DFT results

r2SCAN ΔSCF on r2SCAN+rVV10 geometries predicts that a surface Rh atom (bonded to 9 Rh, and to S of the adsorbate; 0.1 Å above the adsorbate-free surface's top heavy atom) beside reacted H2S (split into S (on Rh) and 2 × H (on Rh)) on clean Rh(111) (θ = 1.01 nm⁻²) (remark: other products may be lower) has a Rh 3d5/2 BE (vs. E$_F$, one-point calibration to experiment) of 307.15 eV, a ΔBE(Rh 3d5/2) vs. the substrate peak of -0.07 eV, an initial-state Rh 3d5/2 chemical shift referenced to the substrate signal of -0.24 eV and a final-state component of the Rh 3d5/2 CLS (referenced to the substrate line) of 0.17 eV.